When the (111) facet of Co3Ga2 (P4/mmm, No. 123) is calculated with DFT-r2SCAN, the surface formation energy is 1.83 J/m².
We ran DFT-r2SCAN on the (10-2) facet of Fe2Al9 (P21/c, No. 14) and found that its surface formation energy is 1.44 J/m².
When the (310) facet of Zr4Co4Si7 (I4/mmm, No. 139) (spin polarization neglected) is calculated with DFT-r2SCAN, the surface formation energy is 2.38 J/m².
We ran r2SCAN+rVV10 on the (010) facet of ordered Sn0.5Ge0.5Se (Pmc21, No. 26) and found that its surface formation energy is 0.37 J/m².
We ran DFT-r2SCAN on the (10-17) surface of Sr2NI (R-3m) and found that its surface formation energy is 0.38 J/m².
When the (110) facet of La3Ge (P42/n, No. 86) is calculated with DFT-PBEsol, the surface formation energy is 0.87 J/m².
We ran DFT-r2SCAN on the (101) facet of PrPd2Si (Pnma, No. 62) and found that its surface formation energy is 1.21 J/m².
When the (210) facet of Mg3GaN (Pm-3m, No. 221) is calculated with DFT-r2SCAN, the surface formation energy is 1.16 J/m².
When the (130) surface of ZrGe2 (Cmcm) is calculated with DFT-r2SCAN, the surface formation energy is 1.29 J/m².
We ran DFT-r2SCAN on the (110) surface of AgMg2GaS4 (I-42m) and found that its surface formation energy is 0.59 J/m².
When the (121) facet of CaRuO4 (Pbcn, No. 60) is calculated with DFT-r2SCAN, the surface formation energy is 0.63 J/m².
When the (100) facet of Li2GeN2 (P21/c, No. 14) is calculated with DFT-r2SCAN, the surface formation energy is 0.61 J/m².
When the (011) surface of NdTa2O6F (Imma) is calculated with DFT-r2SCAN, the surface formation energy is 1.02 J/m².
When the (100) facet of Rb2TeSe4 (C2/m, No. 12) is calculated with r2SCAN+rVV10, the surface formation energy is 0.31 J/m².
We ran DFT-r2SCAN on the (001) facet of Hf2Zr3In3 (Immm, No. 71) and found that its surface formation energy is 1.26 J/m².
We ran r2SCAN+rVV10 on the (0001) facet of Si3Te2Se (P-3m1, No. 164) and found that its surface formation energy is 0.42 J/m².